We ran SevenNet-0 (machine-learned potential) on Y<sub>2</sub>Cr<sub>2</sub>CSi<sub>2</sub> [C2/m, #12] and found that its enthalpy of formation is -0.59 eV atom⁻¹.